CaCuSF (space group P4/nmm, #129), F-on-S antisite (FS)
functional: hybrid DFT (HSE06)
remark: further charges may be stable
(1+/1−) transition level above the valence band: 1.38 eV
(1+/1−) transition level below the conduction band: 1.51 eV

w-AlN, As on the Al site (AsAl)
functional: DD-RSH-CAM
remark: further charges may be stable
(2+/0) transition level above the valence band: 4.01 eV
(2+/0) transition level below the conduction band: 2.46 eV
(0/2−) transition level above the valence band: 5.21 eV
(0/2−) transition level below the conduction band: 1.26 eV
(2−/4−) transition level above the valence band: 6.17 eV
(2−/4−) transition level below the conduction band: 0.30 eV